HSE06 gives a chlorine-on-sulfur substitution (Cl_S) in a sheet of Cu2VS4 (1 of 16 replaced) a near-Fermi-level density of states (DOS, window half-width ≈ 0.4 eV) of 0.216 states/eV per atom, a spin polarisation near the Fermi level of -70.09 %, a total spin magnetic moment of the cell of 3 μ_B and a max. atomic spin moment ms of 0.251 μ_B.

HSE06 predicts that ordered Ta0.8Nb0.2(001) (I4/m) (d_slab = 11.5 Å) has a work function Φ of 3.7 eV.

SevenNet-l3i5 (machine-learned potential) predicts that Y6Lu2O (Fm-3m) has a polycrystalline Poisson's ratio ν (Hill average) of 0.402, a polycrystalline longitudinal elastic wave velocity vl of 3.220 km/s, a transverse wave speed cT in a polycrystalline solid of 1.303 km/s and a Debye temperature (elastic) of 144.8 K.

BEEF-vdW predicts that an arsenic-on-selenium substitution (As_Se) (next to 3 Nb) in NbMo3S4Se4 (P-6m2) (1 of 16 replaced) has a near-Fermi-level density of states (DOS, window half-width ≈ 0.4 eV) of 0.260 states/eV per atom.

r2SCAN+D3(BJ) gives a two-dimensional crystal of LaH2I (R-3m) (layer number N = 1) an energy of cleavage of 0.2 J/m2.

AM05 predicts that a gold-on-silver substitution (Au_Ag) in Pt3Ag (P-6m2) (1 of 9 replaced) (remark: doubtful: it includes the strain energy of another functional's geometry) has a substitution energy E_sub of 0.1 eV.

HSE03 gives IrCu(100) (C2/m) (d_slab = 10.7 Å) (remark: doubtful: it includes the strain energy of another functional's geometry) a surface energy per unit area of 1.8 J/m2.

r²SCAN predicts that Ca2Au2Zn (P4/mbm) has a volume per atom of 23 Å3/atom.